Calculated properties

1. La2RuAuN (P4/mmm): r²SCAN electric field gradient Vzz at Au -3.57 ×10²¹ V/m², asymmetry parameter η of the Au EFG tensor 0.00, magnitude of CQ(Au) 47.2 MHz, highest Au NQR frequency 23.6 MHz
2. MnAuAl2 (P4/mmm), 197Au Mössbauer spectrum: r²SCAN Mössbauer quadrupole splitting of gold 0.38 mm/s, electric field gradient Vzz at Au 3.59 ×10²¹ V/m², asymmetry parameter η of the Au EFG tensor 0.00
3. zincblende SiC, phosphorus substituting for silicon: r²SCAN with HSE06 band edges (remark: further charges may be stable) ε(0/+) − Ev 2.19 eV; vs measured: SiC (4H, P63mc): defect level below the conduction band = 53 meV (for P, donor, hexagonal site, electrical measurements)
4. Zn3InAlO6 (R3m): r²SCAN + SOC intrinsic electrical conductivity divided by the relaxation time at 900 K 7.4e-05 ×10¹⁸ per Ω m s
5. Ca2CoIr (R3m): r²SCAN+rVV10 magnitude of CQ(Ir) 117 MHz, highest Ir NQR frequency 58.7 MHz
6. Zr3CoP2 (P21/m): r²SCAN per-atom electron population of the occupied Zr(4d) states 3.2, normalized first moment of the occupied Zr 4d projected density of states about EF -2.45 eV, per-atom electron population of the occupied Co(3d) states 8.0, normalized first moment of the occupied Co 3d projected density of states about EF -2.10 eV, per-atom electron population of the occupied P(3p) states 3.7, normalized first moment of the occupied P 3p projected density of states about EF -4.45 eV
7. K2CuGa3Se6 (C2/c), based on the r²SCAN-rVV10 crystal structure: G0W0 and the Wannier-Mott model, for the lowest exciton, which may be dark or indirect (remark: with the binding by the Wannier–Mott model) calculated optical band gap energy 2.64 eV
8. V5CrMn4 (P4/mmm): r²SCAN + SOC local orbital moment on Cr for spin quantisation along the c axis -0.005 Bohr magnetons, orbital moment per Cr atom (M ∥ a) -0.006 Bohr magnetons
9. Y3Fe7B2 (R-3m): r²SCAN + SOC MAE per unit volume -0.11 MJ/m³, magnetic anisotropy energy (MAE) -0.017 meV per magnetic atom
10. Sr3AcFe2O8 (Amm2): r²SCAN+U rms vibrational amplitude of Sr in the a direction at 298 K 0.081 angstrom, Sr rms displacement from equilibrium along b, ⟨u_b²⟩^(1/2), at 298 K 0.081 angstrom, Sr c-axis RMS displacement at 298 K 0.068 angstrom, rms vibrational amplitude of Fe in the a direction at 298 K 0.056 angstrom, Fe rms displacement from equilibrium along b, ⟨u_b²⟩^(1/2), at 298 K 0.057 angstrom, Fe c-axis RMS displacement at 298 K 0.072 angstrom
11. Tl3OsBr2Cl6 (C2/m), Mössbauer signal from 189Os nuclei: r²SCAN+rVV10 e²qQ for Os -5.09 mm/s, electric field gradient Vzz at Os -7.15 ×10²¹ V/m², asymmetry parameter η of the Os EFG tensor 0.27
12. Ca2Al2Hf2O9 (Pbcn), Hf on Al's site: r²SCAN with HSE06 band edges ε(3−/2−) − Ev 6.51 eV, Ec − ε(3−/2−) 0.34 eV
13. scheelite-type YVO4, vanadium self-interstitial: DD-RSH-CAM ε(4+/5+) − Ev 0.70 eV
14. Co3Rh (P63/mmc): r²SCAN + SOC local orbital moment on Rh for spin quantisation along the c axis 0.059 Bohr magnetons, orbital moment per Rh atom (M ∥ a) 0.058 Bohr magnetons
15. CaMnBi2 (P4/nmm): r²SCAN + SOC MAE per unit volume 1.51 MJ/m³, magnetic anisotropy energy (MAE) 1.0 meV per magnetic atom
16. a-Ti0.56Ta0.25Bi0.19Ox: r²SCAN (remark: a learned potential made the glass) static relative permittivity 25.877